DFT results

With DFT-PBE, we obtain for Ba$_{2}$SrTi$_{3}$O$_{9}$ (P3m1, trigonal) (uniaxially strained by -2% along [1$\bar{1}$00]) an average transverse strain of 0.651 %.

Calculations on Ge$_{3}$Si$_{5}$ (Pmm2, orthorhombic) ((001) plane strained biaxially by +3%) with GFN1-xTB (tight binding) yield an elastic strain energy of 14.22 meV/atom and a mean biaxial stress (tension positive) of 3.202 GPa.